crystal & system & method & remark & result \\
\hline
gas-phase dissociation HfCp(OH)2 → HfCp(OH) + OH & - & CCSD(T)//ωB97X-D3(BJ) & not checked against measurements & bond dissociation energy at 0 K 5.52 eV \\
an antiparallel bilayer of CdI2-type ZnBr2 on SnSe2 in AbC AcB stacking & sites lettered from the bottom, anions in capitals, strained to a common lattice & optB86b-vdW & not checked against measurements & valence band maximum relative to the vacuum above -5.884 eV; conduction band minimum relative to the vacuum above -5.195 eV \\
gas-phase dissociation V(NtBu)Br3 → V(NtBu)Br2 + Br & - & ωB97M-V//ωB97X-D3(BJ) & not checked against measurements; the double hybrid and the other functionals disagree & bond dissociation energy at 0 K 2.54 eV \\
unsupported (011) nanosheet comprising 8 cationic layers of orthorhombic Pca21-Hf$_{0.5}$Zr$_{0.5}$O$_2$ & polar axis c, Hf and Zr in alternate planes, with 2 × (OH⁻ added on the positive face and H⁺ added on the negative face) per 37 Å² cell & HSE06 on r2SCAN+rVV10 geometries & not checked against measurements; includes the effect of the field from its faces' net charge; the bare film is only metastable; it may have no barrier to the lower form; only metastable & energy change from the bare film (per pair of charges put on the faces, taking up H2O, negative if favorable) -1.334 eV \\